Calculated properties

gallium arsenide (GaAs) (space group #216), Fe substituting for Ga at the As core of the full 60° dislocation, Burgers vector 1/2⟨110⟩, line along ⟨110⟩, glide plane (111), core structure: glide set, with a 5/7 ring and a single period, one defect per 16.0 Å of line | r2SCAN | nearest-neighbor distance of Fe at the dislocation core, charge state -1 2.47 angstrom | q_Löwdin(Fe) at the dislocation core, defect charge q = -1 0.99 e | Hirshfeld-projected atomic moment of iron at the dislocation core for defect charge -1 3.44 μ_B | distance of the lowest-energy site from the dislocation core centre, charge state -1 3.8 angstrom | percentage excess in Voronoi volume, in the pristine core, at its preferred site in charge state -1 10.9 %